Calculated properties

compound  space group  case  theory  remark  result
BaSr₂CaS₄  P2/m, monoclinic  -  r2SCAN+rVV10 and r2SCAN  -  frequency of the most intense IR-active phonon 159 cm⁻¹; infrared intensity I_IR of the strongest IR-active phonon 657 km/mol; IR intensity summed over all modes 3056 km/mol; highest infrared-active longitudinal optical mode frequency 303 cm⁻¹
ZnBe₃Se₄  P4̄3m, cubic  for T = 600 K  r2SCAN meta-GGA  -  cubic-to-harmonic force ratio in percent at classical thermal displacements 23; percentage contribution of four-phonon processes to the scattering of heat-carrying phonons 14; off-diagonal contribution to lattice thermal conductivity in percent 1
TiO2-II  Pbcn  at 600 K  r2SCAN meta-GGA  -  median mean free path (MFP) of heat-conducting phonons 6.7 nm; median heat-carrier speed 4.0 km s⁻¹; median heat-carrier lifetime 1.5 ps
KAmSe4  P4/nbm  at 300 K  r2SCAN+rVV10  -  cubic-to-harmonic force ratio in percent at classical thermal displacements 22; percentage contribution of four-phonon processes to the scattering of heat-carrying phonons 8; off-diagonal contribution to lattice thermal conductivity in percent 6
CuIn5Se8  P-42m  at 300 K  r2SCAN+rVV10  -  median mean free path (MFP) of heat-conducting phonons 57 nm; median heat-carrier speed 1.6 km s⁻¹; median heat-carrier lifetime 30 ps
RbW3Cl9  P-3  -  r2SCAN+U and HSE06  -  highest infrared-active longitudinal optical mode frequency 327 cm⁻¹
O3-NaScO₂  -  for T = 300 K  r2SCAN meta-GGA  -  wavenumber below which modes carry 50% of the heat in a polycrystal with 100 nm grains 169 cm⁻¹; wavenumber below which modes carry 90% of the heat in a polycrystal with 100 nm grains 340 cm⁻¹
CrAsTe  P2₁3, cubic  for T = 300 K  r2SCAN meta-GGA  -  cubic-to-harmonic force ratio in percent at classical thermal displacements 16; percentage contribution of four-phonon processes to the scattering of heat-carrying phonons 4; off-diagonal contribution to lattice thermal conductivity in percent 1
half-Heusler HfRuSb  -  -  PBEsol with spin–orbit coupling  -  maximum phonon energy 26 meV
Rb₂MnBr₄  I4/mmm, tetragonal  -  r2SCAN+U+rVV10  -  1D u_rms(Rb) at 0 K 0.061 angstrom; 1D u_rms(Mn) at 0 K 0.051 angstrom; 1D u_rms(Br) at 0 K 0.058 angstrom
GdP5  P21/m  -  r2SCAN meta-GGA  -  square root of the a-axis mean-square displacement of Gd at 298 K 0.090 angstrom; root-mean-square displacement of gadolinium atoms along b at 298 K 0.077 angstrom; rms thermal displacement of Gd atoms parallel to c at 298 K 0.075 angstrom; square root of the a-axis mean-square displacement of P at 298 K 0.089 angstrom; root-mean-square displacement of phosphorus atoms along b at 298 K 0.083 angstrom; rms thermal displacement of P atoms parallel to c at 298 K 0.084 angstrom
AgHg₂BS₄  Pmn2₁, orthorhombic  -  HSE06 with spin–orbit coupling  -  n_i at 900 K 1.9e+15 cm⁻³
SrAu₂P₄  Fddd, orthorhombic  -  r2SCAN with spin–orbit coupling  The undoped crystal's own electrons and holes change the coefficient by 10 μV/K or more up to 10¹⁸ per cm³ at 300 K, up to 10¹⁹ at 600 K and up to 10²⁰ at 900 K, and the second set's often at heavier doping and lower temperature too. Those values hang on the gap, and on giving electrons and holes the same relaxation time. r2SCAN usually makes a gap too narrow. HSE06 gives these bands a gap of 0.45 eV  σ/τ (undoped, 300 K) 0.073 ×10¹⁸ per Ω m s; σ/τ (undoped, 600 K) 1.4 ×10¹⁸ per Ω m s; σ/τ (undoped, 900 K) 5.0 ×10¹⁸ per Ω m s
V2C  Pbcn  -  r2SCAN meta-GGA  -  ρ (I ∥ a) at 300 K 45 uOhm cm; resistivity ρ_b at T = 300 K 74 uOhm cm; c-axis resistivity at 300 K 41 uOhm cm
zircon-type scandium orthovanadate  I4₁/amd, tetragonal  for T = 300 K  r2SCAN meta-GGA  -  lattice thermal conductivity (κ_l) along [100] 4.0 W/(m K); lattice thermal conductivity along the b axis 4.0 W/(m K); lattice thermal conductivity κ_l in the c direction 3.8 W/(m K)
Sm₃RuO₇  Amm2, orthorhombic  for T = 300 K  r2SCAN meta-GGA  -  wavenumber below which vibrational modes carry 50% of the heat current 44 cm⁻¹; wavenumber below which vibrational modes carry 90% of the heat current 236 cm⁻¹